With HSE06 ΔSCF on r²SCAN geometries, we obtain for a C dopant on a S site in 2H-tungsten disulphide (P6₃/mmc, No. 194) (2H polytype, at the measured lattice, charge 0, atom: W with 1 C at 2.02 Å and 5 S at 2.41 to 2.44 Å, 2.0 Å from the defect) (remark: such values missed their lab check, which had only other elements) a ΔE_B(W 4f) relative to the perfect crystal of -0.18 eV.